Simulation summary

* Heusler Co2FeGa: revPBE spin moment of Co 1.23 μB, spin moment of Fe 2.81 μB
* GaNb4S8 (F-43m): revPBE+D3 formation energy -1.08 eV per atom
* platinum(IV) selenide (P-3m1, no. 164): LAK (remark: without LO-TO splitting) highest zone-center phonon 219 cm⁻¹
* Cs2CdGe3S8 (P212121, no. 19): DFT (r2SCAN) formation energy -0.84 eV per atom